When the barium praseodymium copper telluride BaPrCuTe₃ (No. 63) is calculated with r²SCAN+rVV10, the energy spacing of the two uppermost valence bands is 0.00 eV.